Calculated properties

When ordered In0.75Ga0.25Sb in R-3m, #166 is calculated with PET-OMat-S (machine-learned potential), the energy of formation is 0.0 eV per atom.